{"formula": "InRu4Ti5", "sg": "P4/mmm", "xc": "r2SCAN", "g(E_F) [per eV per atom]": 0.26}
{"formula": "SrBa2GeO", "sg": "P4/mmm", "xc": "r2SCAN+rVV10", "g(E_F) [per eV per atom]": 0.018}
{"formula": "MoTa2Ti2", "sg": "C2/m", "xc": "r2SCAN", "g(E_F) [per eV per atom]": 1.12}
{"formula": "Pt4BaB", "sg": "Pnma", "xc": "r2SCAN", "g(E_F) [per eV per atom]": 0.24}
{"formula": "HfY3Sb4", "sg": "P2/c", "xc": "r2SCAN+rVV10", "g(E_F) [per eV per atom]": 0.27}
{"formula": "CaMgZn4", "sg": "F-43m", "xc": "r2SCAN", "g(E_F) [per eV per atom]": 0.34}
{"formula": "GaMg6Si2", "sg": "Immm", "xc": "r2SCAN", "g(E_F) [per eV per atom]": 0.33}
{"formula": "Sr2P3", "sg": "Pnna", "xc": "r2SCAN", "g(E_F) [per eV per atom]": 0.30}
{"formula": "SnNi12Hf3", "sg": "P4/mmm", "xc": "r2SCAN", "g(E_F) [per eV per atom]": 0.10}
{"formula": "RuYb", "sg": "Pm-3m", "xc": "r2SCAN", "g(E_F) [per eV per atom]": 1.53}
{"formula": "FeZrSi2", "sg": "Pnma", "xc": "r2SCAN", "g(E_F) [per eV per atom]": 0.21}
{"formula": "MgScY", "sg": "I4mm", "xc": "r2SCAN", "g(E_F) [per eV per atom]": 0.72}
{"formula": "U2Co3Al", "sg": "P63/mmc", "xc": "r2SCAN", "g(E_F) [per eV per atom]": 1.01}
{"formula": "AgYbBaS3", "sg": "C2/m", "xc": "r2SCAN", "g(E_F) [per eV per atom]": 0.75}
{"formula": "La2Ag4GaAl3", "sg": "P-4m2", "xc": "r2SCAN", "g(E_F) [per eV per atom]": 0.62}
{"formula": "Au3Pd", "sg": "I4/mmm", "xc": "r2SCAN", "g(E_F) [per eV per atom]": 0.30}
{"formula": "Zn5ZrSc2", "sg": "Amm2", "xc": "r2SCAN", "g(E_F) [per eV per atom]": 0.54}
{"formula": "PdBa2Ge", "sg": "Amm2", "xc": "r2SCAN", "g(E_F) [per eV per atom]": 0.40}
{"formula": "LaSr12Ba3", "sg": "P4/mmm", "xc": "r2SCAN", "g(E_F) [per eV per atom]": 1.09}
{"formula": "Pt3SrBa5", "sg": "P2/m", "xc": "r2SCAN", "g(E_F) [per eV per atom]": 0.33}
{"formula": "Zn3TiHf2", "sg": "P4/mmm", "xc": "r2SCAN", "g(E_F) [per eV per atom]": 0.25}
{"formula": "AlInBa", "sg": "C2/m", "xc": "r2SCAN", "g(E_F) [per eV per atom]": 0.13}
{"formula": "MgPd2In", "sg": "P4/mmm", "xc": "r2SCAN", "g(E_F) [per eV per atom]": 0.35}
{"formula": "IrLa3Ge3", "sg": "C2/m", "xc": "r2SCAN", "g(E_F) [per eV per atom]": 0.64}
{"formula": "Zr4MgSc2", "sg": "Cmmm", "xc": "r2SCAN", "g(E_F) [per eV per atom]": 1.19}
{"formula": "Rh2Hf2Sc", "sg": "Cmcm", "xc": "r2SCAN", "g(E_F) [per eV per atom]": 0.63}
{"formula": "ScCuKSe3", "sg": "P21/m", "xc": "r2SCAN+rVV10", "g(E_F) [per eV per atom]": 0.45}
{"formula": "CoFeZr2", "sg": "P4/mmm", "xc": "r2SCAN", "g(E_F) [per eV per atom]": 0.50}
{"formula": "Sc3Mg4S8", "sg": "C2/m", "xc": "r2SCAN", "g(E_F) [per eV per atom]": 0.19}
{"formula": "HfPu3K4S8", "sg": "R-3m", "xc": "r2SCAN+rVV10", "g(E_F) [per eV per atom]": 0.52}
{"formula": "In3Ni8Ca", "sg": "R3m", "xc": "r2SCAN", "g(E_F) [per eV per atom]": 0.83}
{"formula": "Co4LaCaSi2", "sg": "P-6m2", "xc": "r2SCAN", "g(E_F) [per eV per atom]": 0.59}